First-principles data

Task: estimate the r2SCAN+rVV10 result for initially bare Si0.5Ge0.5(100), with buckled dimers (p(2×2)), after adsorbing 4.9 HCl per nm² (lateral cell area of 1.23 nm²) (remark: a rebuilt layer, which a real surface needn't reach; from a provisional projection; one random arrangement of the alloy).
Answer: mean Cl-Si ICOHP for added Cl bonded to 1 Si -7.17 eV and ICOBI_avg (Cl–Si) for added Cl with 1 Cl–Si bonds 0.88